Simulation summary

crystal, symmetry, theory, E_f [eV atom⁻¹], expt.
Na2SnO3, "C2/m, no. 12", r²SCAN+rVV10, -1.98, Na2SnO3 (phase not stated): formation enthalpy = -276 kcal/mol (298 K)